{"compound": "clean (100) surface of TiN", "system": "GaCl3 adsorbed on a full inhibitor layer of aniline (bound by aniline → C6H6N* + ½ H2; 4.5 per nm²), less one molecule per cell,, simulation cell cross-section 1.78 nm²", "method": "r2SCAN+rVV10", "shortest distance from the molecule's Cl to the surface's Ti [angstrom]": 2.63, "minimum Ga(molecule)–C(inhibitor) distance [angstrom]": 2.08, "precursor Ga height relative to the top of the undisturbed layer (highest heavy atom) [angstrom]": -1.8, "net Bader charge of the adsorbed molecule [e]": -0.31}